Simulation summary

At the DFT-r2SCAN level, Bi<sub>3</sub>Ni [Pnma] shows a mass density of 10.31 g/cm^3, an energy above the convex hull of competing phases of 26 meV atom⁻¹, an atomization energy per atom of 2.85 eV per atom and a D(E<sub>F</sub>) of 0.58 per eV per atom. As measured, it has a density of 10.9 g/cm³ (single crystal, X-ray density, X-ray diffraction).
At the r2SCAN+rVV10 level, MgPbI<sub>4</sub> [P2/m] shows a shear modulus of elasticity of 9 GPa and an E of 22 GPa.